Simulation summary

According to r2SCAN+U, with HSE06's ε∞, tetragonal Fe4B6O13 (I-42m) has a static permittivity of 8.4.
According to B3LYP, orthorhombic NaLiMgAlBTe5 (C2221) has a static permittivity of 8.0.
According to r2SCAN+U, with HSE06's ε∞, triclinic Cu5O2(AsO4)2 (P-1) has a static permittivity of 9.3.
At the HSEsol level, monoclinic ordered Cd0.5Zn0.5S2 (P21/c) shows a static permittivity of 14.7.